Simulation summary

1. interstitial oxygen near the interface between amorphous HfO2 and the underlying amorphous Al2O3, depth of 1.5 Å in amorphous Al2O3 from interface 1, 2 O neighbor(s) in charge state +2, 2 Al and 1 Hf neighbor(s) in charge state -2: HSE (remark: one site in one model; a metastable level; the glass itself may hold the carrier; this method missed its lab check; includes rebonding) vertical level above valence band of amorphous HfO2 (charge +2 to +1) 5.48 eV, relaxation energy after the vertical transition (charge +2 to +1) 5.38 eV, mass-weighted displacement ΔQ between the charge states (+2/+1) 6.0 amu^½ Å
2. the reaction Si2H6* → SiH3SiH2* + H* on Ru(10-15) precovered with 2.4 Me-amd per nm², 1.69 nm² cell, Me-amd: N,N'-dimethylacetamidinate: harmonic transition-state theory on optB88-vdW//rev-vdW-DF2 (remark: the same calculation in rev-vdW-DF2 missed its lab check on clean surfaces' barriers; any barrier to entering the layer is left out) log10 of the reaction probability per collision from the gas (300 °C, if the layer doesn't block it) 0.0
3. [Mo(H3SiO4)(OH)3(H2O)] species in an aqueous medium, trigonal bipyramidal, triplet, ligand bound by 1 O, protonated at O ×3; ligand, in any protonation state: silicate: ωB97M-V/SMD//B3LYP-D4 with no outer waters Wiberg bond order from Mo to the ligand's O 0.58, lowest Wiberg bond order from Mo to hydroxide 0.82, highest Wiberg bond order from Mo to hydroxide 0.86, Wiberg bond order from Mo to water 0.28
4. Ti (P63/mmc), free-standing 1.03 nm diameter [2-1-10] nanowire, 14 atoms per repeat, 300 K, current along the wire: PBEsol on rescaled r²SCAN geometries (remark: not checked against measurements; a lower magnetic state may have been missed) ballistic conductance (Fermi level shifted by -0.2 eV) 9.49 G₀, ballistic conductance (Fermi level shifted by -0.1 eV) 9.20 G₀, ballistic conductance (Fermi level shifted by +0.1 eV) 8.94 G₀, ballistic conductance (Fermi level shifted by +0.2 eV) 10.3 G₀
5. Rh(Me-amd)(CO)2·HF reactant complex preceding gas-phase oxidative addition to give RhH(Me-amd)F(CO)2, singlet; Me-amd: N,N'-dimethylacetamidinate: ωB97M-V//ωB97X-D3(BJ) (remark: not checked against measurements) enthalpy at 298 K relative to the separated reactants -40.3 kJ/mol
6. corundum (Al2O3), Ta_{Al} defect, charge +1, spin 1/2, about C1 symmetry, nucleus: Al with 6 O at 1.82 to 2.01 Å, 2.87 Å from the atom with the most spin: HSE (remark: the isotropic part lacks core polarization) principal ²⁷Al hyperfine value (smallest in size) 13.9 MHz, principal ²⁷Al hyperfine value (middle in size) 14.4 MHz, principal ²⁷Al hyperfine value (largest in size) 16.0 MHz
7. diffusion of the interstitial O along the (211) twin boundary in C11b MoSi2: RPBE (remark: not checked against measurements) segregation energy from the same defect in bulk MoSi2 (negative if bound) -1.91 eV
8. the aqueous oxidation of the Si-Si bond of SiF2-Si on an edge of a ten-atom cage cut from silicon and capped with H, as on a (100) face (a cluster model of silicon) by H2SO5, 3 further explicit waters, etchant at 1 mol/L, its parts already together, multistep oxidation: PBE0-D3(BJ)/SMD//B3LYP-D4 (remark: this method missed its lab check) Gibbs energy barrier at 25 °C (largest rise from the reactants or any minimum reached first) 78.1 kJ/mol, log10 of the Eyring rate per bond in s⁻¹ (25 °C, 1 mol/L of preassociated etchant) -0.9
9. amorphous InGaO_x (In/Ga = 2/1), Ga atom (bonded to 4 O; to 5 O without the defect; 2.18 Å from the defect) at an O vacancy (charge 0; the missing O was bonded to 2 In and 1 Ga; nearest metals In at 1.9 Å, In at 2.1 Å, Ga at 2.2 Å, In at 3.6 Å and In at 3.6 Å): r²SCAN (remark: not checked against measurements; a learned potential made the glass; it may ionize in a larger cell; with the core hole its sign may differ) initial-state Ga 1s binding-energy shift (relative to its element's mean in the defect-free film) 0.58 eV, initial-state Ga 1s binding-energy shift (relative to the same atom without the defect) 0.44 eV
10. reaction Ir(hfac)(CO)2(g) + 1/4 CH3OH(g) → Ir(s) + Hhfac(g) + 9/4 CO(g), Hhfac: hexafluoroacetylacetone (enol), hfac: hexafluoroacetylacetonate: RPBE//rev-vdW-DF2 (remark: this method missed its lab check, putting depositions too far uphill) electronic reaction energy 1.54 eV, reaction free energy with each gas at 1 bar (200 °C) -0.07 eV, reaction free energy with each gas at 1 bar (300 °C) -0.38 eV, reaction free energy with each gas at 1 bar (400 °C) -0.68 eV
11. reaction Ru(CO)5(g) + 3/2 AlH(CH3)2(g) → RuAl(s) + 1/2 Al(CH3)3(g) + 5 CO(g) + 3/2 CH4(g): ωB97M-V with measured sublimation enthalpies and rev-vdW-DF2's formation energy of the solid (remark: this method missed its lab check) reaction enthalpy at 298 K -1.28 eV
12. cubic Mo (Im-3m), N_i–P_Mo defect pair, supercell: 108 sites, separation: 1.73 Å, shared host neighbors: none, Mo neighbors of N: 5: PBEsol on rescaled r²SCAN geometries (remark: not checked against measurements; the interaction reaches far, so further shells and periodic images may matter) binding energy (positive if they attract) 0.674 eV
13. RuO2(110) clean surface, reaction Si2Cl6 → SiCl3* + SiCl3* (dissociative adsorption; SiCl3 = trichlorosilyl), surface cell area 1.18 nm²: r²SCAN+rVV10 (remark: not checked against measurements; r2SCAN+rVV10's magnetism here may be an artefact) adsorption energy before reaction (negative if bound) -1.27 eV, reaction energy (from the separated reactants to the product) -2.89 eV, reaction energy (from the separated reactants to the product, at the best site found) -5.98 eV
14. hydroxylated m-HfO2(001) with 7.6 bridging OH per nm², reaction O-AlMe2* + H2O → O-AlMe(OH)* + CH4 (co-reactant's ligand exchange; following O-H* + AlMe3 → O-AlMe2* + CH4; the grafted Al is bonded to two O and one OH of the surface), 1.06 nm² surface cell: r²SCAN+rVV10 (remark: this method missed its lab check on barriers; the barrier may be largely the molecule's release from another site) activation barrier (from the adsorbed state) 1.14 eV, transition-state energy (relative to the separated reactants) -0.01 eV, reverse barrier (from the adsorbed products) 1.87 eV
15. pre-reaction complex of the gas-phase protolysis PtCl2(CO)2 + H2O2 → Pt(OOH)Cl(CO)2 + HCl, multiplicity = 1: ωB97X-D3(BJ) entropy at 298 K and 1 bar relative to the separated reactants -131.0 J/(mol K), total Hirshfeld charge on the first reactant's atoms 0.05 e
16. ceria (CeO2) (Fm-3m), Sc on Ce's site next to a vacancy of O, charge +1, atom: Sc with 7 O at 2.12 to 2.27 Å, part of the defect: r²SCAN Bader charge of Sc (ground state) 2.12 e
17. reaction Ti(CH3)2Cp2* + H* → Ti(CH3)Cp2* + CH4* on N/Ti-terminated TiN(100): harmonic transition-state theory on rev-vdW-DF2 (remark: this method missed its lab check on barriers) log10 of the forward rate constant in s⁻¹ (200 °C, per site at unit coverages) 3.2, log10 of the forward rate constant in s⁻¹ (300 °C, per site at unit coverages) 4.8, log10 of the forward rate constant in s⁻¹ (400 °C, per site at unit coverages) 6.0, log10 of the backward rate constant in s⁻¹ (300 °C, per site at unit coverages) -8.9
18. PbZrO3 (Pbam), As on O's site, on the 4e site with 2 Zr + 2 Pb neighbours at a mean 2.33 Å, in the growth that favours it most, with chemical potentials relative to the elements of -0.07 eV for As and -2.35 eV for O: r²SCAN with HSE06 band edges (remark: an unsure finite-size correction; not checked against measurements) formation energy with Fermi level at valence band top (charge +7) -8.03 eV
19. the gas-phase dissociation Ga(OH)(Me-amd)2 → Ga(OH)(Me-amd) + Me-amd, Me-amd: N,N'-dimethylacetamidinato: ωB97M-V//ωB97X-D3(BJ) (remark: not checked against measurements) bond dissociation energy at 0 K 3.70 eV
20. tetragonal N5 Ta4 (I4/m), Rh_{Ta} defect: PBEsol on r²SCAN geometries (remark: not checked against measurements) solution energy (against bulk Rh and bulk Ta) 4.96 eV
21. F-43m phase of AlAs with Cd-for-Al substitution at 6.25% of the Al positions (doping level 1.4×10²¹ cm⁻³), neutral dopants arranged periodically, fixed undoped r2SCAN cell, without spin-orbit interaction: TASK on r²SCAN geometries (remark: the same calculation in HSE06 missed its lab check; the mass is rough, as the band is strongly mixed) optical effective mass of the holes 0.598 m_e, unscreened plasma energy 1.77 eV
22. Mo(CO)6 on unpassivated, bare Pd(111), molecular adsorbate, areal density 0.95 nm⁻²: r²SCAN+rVV10 (remark: at best metastable, as a reacted form is lower in r2SCAN+rVV10) shortest bond from adsorbate Mo to surface Pd 2.83 Å, shortest bond from adsorbate O to surface Pd 2.34 Å, shortest bond from adsorbate C to surface Pd 1.96 Å, largest change in Mo-C bond length on adsorption 0.321 Å, largest change in C-O bond length on adsorption 0.064 Å
23. clean diamond C(100)(2×1), symmetric-dimer reconstruction, surface C atom (bonded to 3 C, and to C of the adsorbate; level with the adsorbate-free surface's top heavy atom) beside reacted acetic acid (split into C2H3O2 (on C) and H (on C)), adsorbate coverage of 0.99 per nm²: r²SCAN+rVV10 (remark: other products may be lower) shortest bond length C-C 1.49 Å, longest bond length C-C 1.56 Å, bond length C-C (to the adsorbate) 1.54 Å
24. amorphous GaZnO_x (Ga/Zn = 5/1), Ga atom (bonded to 4 O; 3.62 Å from the defect) at an O vacancy (charge +2; the missing O was bonded to 2 Ga and 1 Zn; nearest metals Ga at 1.8 Å, Zn at 2.4 Å, Ga at 2.5 Å, Ga at 3.2 Å and Ga at 3.5 Å): HSE06 on r²SCAN geometries (remark: such values missed their lab check; a learned potential made the glass) quadrupole coupling C_Q of ⁷¹Ga 24.6 MHz